DFT results

* gas-phase reaction e + SiF₃(OCH₂CF₃) → SiF₃ + OCH₂CF₃⁺ + 2e with rearrangement of the cation: B2GP-PLYP-D3(BJ)//ωB97X-D3(BJ) (remark: not checked against measurements) 0 K thermochemical threshold energy 13.17 eV
* layer-ordered wurtzite GaN with Sc on 33.3% of cation sites, filling one basal plane after the next adjacent one, σ = 0, Ga₃₂Sc₁₆N₄₈ cell, lowest unconstrained +P → −P path found for 48 f.u.: DFT-LDA (remark: not checked against measurements) transition-state energy for polarization switching, relative to the initial polar state 76.8 meV per formula unit
* β-Si₃N₄, Si antisite on the N site, S = 1/2 center of charge 0 and roughly C3h symmetry, on the N site coordinated by 3 Si at 1.73 Å on average: r²SCAN on HSE06 geometries (remark: this charge is never the stable one) combined contribution of all nitrogen atoms to the net spin magnetisation 0.33 electrons, combined contribution of all silicon atoms to the net spin magnetisation 0.67 electrons
* adlayer of atomic F on Al-terminated γ-TiAl(110), supercell area of 1.37 nm²: rev-vdW-DF2 (remark: the surface itself rearranges; lies above a mixture of thinner and denser layers in rev-vdW-DF2) work function of the adsorbate-covered surface at 15.3 per nm² 4.75 eV, work function of the adsorbate-covered surface at 17.5 per nm² 4.82 eV, average Bader charge per adsorbate at a coverage of 17.5 nm⁻² -0.91 e
* aminated (001) monoclinic HfO₂ covered by 3.8 bridging NH₂ and 3.8 bridging OH per square nanometre, etch step *Hf + *OH + HCl(g) → *Hf-Cl + H2O(g) (HCl turning OH into H2O), 1.06 nm² supercell: r²SCAN+rVV10 (remark: not checked against measurements; other bonds change too; the surface is metastable, as it has a lower form) reverse barrier from the adsorbed products 1.20 eV, maximum energy climb along the path through desorption, from any state to a later one 2.23 eV
* wurtzite GaN with Nd on 4.17% of the cation sites, stress-free, one quasi-random Ga46Nd2N48 cell: HSE06 hybrid DFT (remark: not checked against measurements) electromechanical coupling coefficient k_t² 2.0 %
* gas-phase reaction InH(NMe2)2 → In(NMe2)2 + H: a collision-limit estimate on CCSD(T)//PBE0-D3(BJ) (remark: not checked against measurements; the program warned about an electronic state) maximum possible log10 k∞ at 200 °C, k∞ in s⁻¹ -15.9, maximum possible log10 k∞ at 300 °C, k∞ in s⁻¹ -10.2, maximum possible log10 k∞ at 400 °C, k∞ in s⁻¹ -6.2
* m-ZrO₂, substitutional Ge on the Zr site, total magnetic moment 1 μB for q = -1 and 0 μB for q = -2: HSE06 hybrid DFT (remark: one charge is never the lowest (negative U); the host also self-traps holes; such values missed their lab check) emission FWHM at 0 K for hole capture in charge state -2 0.58 eV
* gaseous BClI⁺, singlet, cation of: chloroiodoboron: ωB97X-D3(BJ) stockholder (Hirshfeld) charge on B 0.31 e, stockholder (Hirshfeld) charge on Cl 0.25 e, stockholder (Hirshfeld) charge on I 0.44 e
* reduced-density amorphous InGaZnO₄ (ρ = 5.24 g cm⁻³), O atom (bonded to 2 In and 1 Zn; 2.34 Å from the defect) at an O vacancy holding one H (charge -1; as H on metal; the missing O was bonded to 2 In and 1 Zn; nearest metals In at 1.6 Å, In at 1.8 Å, Zn at 2.2 Å, Zn at 2.6 Å and In at 3.4 Å): r2SCAN meta-GGA (remark: such values missed their lab check; a learned potential made the glass; metals trap two of the electrons, and in HSE06 such forms are almost never as stable as charge +1) ¹⁷O quadrupole coupling constant (C_Q) 5.96 MHz, asymmetry parameter of the nuclear quadrupole interaction 0.73
* amorphous oxide of In and Zn in the atomic ratio 1:5, 11 non-hydroxyl O atoms (those within 4 Å of the defect) at interstitial H (charge -1; as a hydroxyl; nearest metals In at 2.3 Å, Zn at 2.4 Å, Zn at 2.5 Å, Zn at 2.5 Å and Zn at 2.6 Å): r2SCAN meta-GGA (remark: not checked against measurements; a learned potential made the glass; metals trap two of the electrons, and in HSE06 such forms are almost never as stable as charge +1; without the cell's charged background, about 0.2 eV higher per unit of positive charge) mean O 1s binding energy shift in the initial-state approximation, relative to the same atoms without the defect -0.16 eV
* gas-phase reaction RuI3 → RuI2 + I: a collision-limit estimate on PBE0-D3(BJ) with Lindemann falloff (remark: not checked against measurements; spin-orbit coupling is treated only roughly) upper bound on the rate constant as log10(k/s⁻¹), 300 °C, 100 Pa N₂ -2.7